## Hf$_2$S (space group P6$_3$/mmc), (10$\bar{1}$0) surface, film thickness 8.8 Å
DFT (PBE) results
density of states within about 0.2 eV of the Fermi level: 0.875 states/eV per atom

## LuNi2Ge2 (space group I4/mmm), (100) surface, 6.0 Å film
r2SCAN meta-GGA results
density of states within about 0.2 eV of the Fermi level: 0.588 states/eV per atom

## LiMoC$_2$ (space group R$\bar{3}$m)
DFT-LDA results
density of states within about 0.2 eV of the Fermi level: 0.363 states/eV per atom
mean Fermi velocity: 4.368 10⁵ m/s

## VGeO$_4$ (space group Cmmm), (100) surface, film thickness 6.3 Å
DFT (PBEsol) results
remark: doubtful
density of states within about 0.2 eV of the Fermi level: 0.122 states/eV per atom
spin polarisation near the Fermi level: 91.07 %

## NaCl-type HfC, (001) surface, film thickness 7.0 Å
DFT (PBE) results
density of states within about 0.2 eV of the Fermi level: 0.169 states/eV per atom

## ordered NbAs$_{0.5}$P$_{0.5}$ (space group Imm2), (010) surface, film thickness 6.8 Å
DFT (PBE) results
density of states within about 0.2 eV of the Fermi level: 0.633 states/eV per atom

## NaCl-type ScSb, (001) surface, film thickness 11.8 Å
DFT (PBE) results
density of states within about 0.2 eV of the Fermi level: 0.157 states/eV per atom

## Zr2CN (space group R-3m), (11-20) surface, 8.2 Å film
optB88-vdW results
density of states within about 0.2 eV of the Fermi level: 0.275 states/eV per atom

## AgCu2Sn (space group Pmmn), (100) surface, 8.8 Å film
DFT (PBEsol) results
remark: doubtful
density of states within about 0.2 eV of the Fermi level: 0.254 states/eV per atom

## FeB-type TiSi (space group Pnma), (010) surface, film thickness 10.9 Å
DFT (PBEsol) results
density of states within about 0.2 eV of the Fermi level: 0.554 states/eV per atom

## Ti$_3$MoN$_2$ (space group Imm2), (010) surface, film thickness 4.1 Å
DFT (PBEsol) results
density of states within about 0.2 eV of the Fermi level: 0.943 states/eV per atom

## Ti2NbN3 (space group I4/mmm), (001) surface, 6.5 Å film
DFT (PBEsol) results
density of states within about 0.2 eV of the Fermi level: 0.335 states/eV per atom